Computed values

We ran scalar-relativistic r2SCAN on a single gas-phase pair of neutral Ca and La atoms (lowest state identified, spin-unrestricted SCF) (remark: spin-contaminated, so the true ground state's may differ) and found that its net number of unpaired spins at a separation of 0.4 Å is 1, its net number of unpaired spins at a separation of 0.45 Å is 1, its net number of unpaired spins at a separation of 2.4 Å is 3, its net number of unpaired spins at a separation of 2.6 Å is 3 and its net number of unpaired spins at a separation of 2.8 Å is 3.

When a Cl atom (bonded to Ta; Cl-Ta 2.36 Å) of intact adsorbed TaCl5 on CoSi2(111) without adsorbates, its outer trilayer consisting of one Co plane between two Si planes (θ = 0.91 nm⁻²) is calculated with r2SCAN ΔSCF on r2SCAN+rVV10 geometries (remark: its lab check passed, but had no case like this; at best metastable, as a reacted form is lower; a charge-transfer final state, so the main line may lie higher), the Fermi-referenced Cl 2p3/2 XPS binding energy calibrated to a single measured peak is 197.72 eV.

When a polar o-phase (Pca21) ZrO2 (010) film with 8 layers of metal ions and vacuum on both sides (bare slab, polar direction along c) is calculated with one-shot HSE06 on r2SCAN+rVV10 orbitals and geometries (remark: this method missed its lab check; the k-mesh can miss a band edge), the E_vac − E_VBM(bulk) averaged over both surfaces is 8.35 eV.

We ran ωB97M(2)//PBE0-D3(BJ) on the gas-phase reaction GeF2(OH)2 → GeF(OH)2 + F and found that its ΔH_diss(298 K) of the bond is 529.7 kJ/mol.

When the gas-phase ion-pair dissociation e⁻ + AlCl3(C2H4) → AlCl2(C2H4)⁺ + Cl⁻ + e⁻ is calculated with PBE0-D3(BJ)//ωB97X-D3(BJ) (remark: not checked against measurements), the thermodynamic energy threshold E_thr at 0 K is 8.03 eV.

When a free-standing brookite TiO2(100) slab with 6 cation layers (indexed with a = 9.2 Å, b = 5.4 Å, c = 5.1 Å, 1 × (O → 2 F) per 28 Å² surface cell on each side) is calculated with one-shot HSE06 on r2SCAN+rVV10 orbitals and geometries (remark: not checked against measurements; these methods wrongly put other TiO2 phases below rutile), the energy relative to the bulk rutile (P42/mnm) phase and free HF and H2O at 0 K is -21.1 meV per cation and the parent-crystal energy referenced to the bulk P42/mnm rutile phase is -42.7 meV per cation.

When the gas-phase dissociative electron attachment e⁻ + GeEt3Cl → GeEt3⁻ + Cl is calculated with PBE0-D3(BJ)//ωB97X-D3(BJ) (remark: not checked against measurements), the thermodynamic energy threshold E_thr at 0 K is 3.29 eV.

We ran r2SCAN+rVV10 on isolated Ni atom on a suspended pristine 1H-MoSe2 monolayer (as-landed position, N_sheet = 81 with PBC) and found that its E_HOMO − E_vac (atom side) is -5.33 eV and its absolute LUMO level on the vacuum scale, atom side is -3.90 eV.